Simulation summary

compound & system & functional & remark & electric quadrupole coupling constant C_Q of the O-17 nucleus [MHz] & quadrupolar asymmetry \\
\hline
InGaZnO4 in a low-density amorphous state at 5.24 g/cm³ & O atom (bonded to 1 In and 3 Zn; 3.17 Å from the defect) at an O vacancy holding one H (charge -1; as H on metal; the missing O was bonded to 2 Ga and 1 Zn; nearest metals Ga at 2.0 Å, Ga at 2.2 Å, In at 2.6 Å, Zn at 2.6 Å and Ga at 3.3 Å) & r2SCAN & such values missed their lab check; a learned potential made the glass; it may ionize in a larger cell; metals trap two of the electrons, and in HSE06 such forms are almost never as stable as charge +1 & -1.51 & 0.75 \\